Calculated properties

Compound, Symmetry, Theory, 400–700 nm absorption cross section per volume of a sphere in water in the small-particle limit [μm²/μm³], 700–1350 nm absorption cross section per volume of a sphere in water in the small-particle limit [μm²/μm³]
orthorhombic Hf2CuB2, Cmmm, r²SCAN, 16, 8.6